First-principles data

[DFT (r2SCAN)] Pd₂GeSb (space group Pmc2₁): permittivity at 633 nm (ε1) = -5.4, permittivity at 633 nm (ε2) = 18
[DFT (r2SCAN)] NdRhGe (space group Pnma): colour CIELAB (L*) = 74, colour CIELAB (a*) = -2, colour CIELAB (b*) = 1, colour CIELAB (C*) = 2
[r2SCAN+SOC] MgSn(PO₄)₂ (space group C2/m): valence spin splitting = 0.00 meV, valence spin splitting coefficient α = 0.00 eV Å, conduction spin splitting = 0.00 meV, conduction spin splitting coefficient α = 0.00 eV Å
[DFT (r2SCAN)] KZn(CO₃)F (space group P-6c2): elastic constant (C11) = 103 GPa, elastic constant (C12) = 44.7 GPa, elastic constant (C13) = 41.6 GPa, elastic constant (C33) = 96.8 GPa, elastic constant (C44) = 16.0 GPa